First-principles data

Crystal, System, Theory, Remark, ⁶⁷Zn quadrupole coupling C_Q (eQV_zz/h) [MHz], EFG asymmetry parameter η
amorphous form of InGaZnO4, "Zn atom (bonded to 4 O; 2.97 Å from the defect) at an O vacancy (charge +2; the missing O was bonded to 1 Ga and 2 Zn; nearest metals Zn at 2.3 Å, Zn at 3.0 Å, Ga at 3.4 Å, Zn at 3.5 Å and Ga at 3.6 Å)", DFT-r2SCAN, such values missed their lab check; a learned potential made the glass; includes a lasting rearrangement of the glass, 33.0, 0.67